First-principles data

Q: What does r2SCAN meta-GGA give for the inner-shell 2p electrons of V atoms in NbVO4 in I4_1md (reference: vanadium, in space group 229)?
A: The BE relative to the VBM is 512.34 eV and the final-state screening contribution to the chemical shift is -0.29 eV.

Task: estimate the r2SCAN meta-GGA result for the inner-shell 2p electrons of Cu atoms in monoclinic wolframite-type copper tungstate (reference: copper, in space group 225) (remark: Divalent Cu's line probably comes out about 2 eV too low, so even the shift's sign may be wrong).
Answer: BE relative to the VBM 930.56 eV, core-electron binding energy shift (ΔCEBE) -2.14 eV and final-state screening contribution to the chemical shift -1.59 eV